Na₃FeRh₂O₆ (C2/m, #12) by r2SCAN+U => splitting between the top valence band and the next same-spin band 0.03 eV
C₁₀H₈FeN₄O₂ (P1̄, #2) by r2SCAN+rVV10 => occupation n_2p per N atom 3.2, VBM-referenced center of mass of the occupied N 2p partial DOS -6.05 eV, occupation n_1s per H atom 0.7, VBM-referenced center of mass of the occupied H 1s partial DOS -7.04 eV
BaCuRuF₇ (Cc, #9), 99Ru Mössbauer parameters by r2SCAN => Ru IS vs. Ru metal -0.74 mm/s, Ru Mössbauer quadrupole coupling constant e²qQ -1.54 mm/s, zz component of the Ru electric-field-gradient tensor in its principal axis system -19.9 ×10²¹ V/m², ηQ(Ru) 0.08
quadruple perovskite SmCu3Mn4O12 (Im-3) by r2SCAN+U (remark: metallic, and in good metals electrons carry most of the heat) => bulk-to-shear modulus ratio 2.01, speed of sound (longitudinal) 7.48 km s⁻¹, transverse sound velocity 4.09 km s⁻¹, average elastic wave velocity vm 4.56 km s⁻¹, Debye temperature TD 638 K, κ_min 1.9 W/m·K